| crystal | space group | method | result |
|---|---|---|---|
| orthorhombic SmTaO4 (samarium tantalum oxide) | Cmc21, No. 36 | r²SCAN+rVV10 | volume 13.0 Å³/atom |
| Na4Al3Ge3O12Br sodalite | - | r2SCAN meta-GGA | magnetization M 0.00 μB per atom |